Within r²SCAN, NbRh2Zn (Pmmn) is found to have a closest Nb–Rh contact distance of 2.64 angstrom and a closest Rh–Zn contact distance of 2.66 angstrom.